Calculated properties

| crystal | symmetry | system | theory | result |
|---|---|---|---|---|
| tetragonal Bi2 Ga1 | I4/mmm | - | DFT (LDA) | density of states within about 0.2 eV of the Fermi level 0.464 states/eV per atom; mean Fermi velocity 10.25 10⁵ m/s |
| Ru1 V5 W4 | - | (101) film, about 9 Å thick ({510} on the underlying cubic axes), with Ta for the outermost V | DFT (LDA) | density of states within about 0.2 eV of the Fermi level 0.928 states/eV per atom |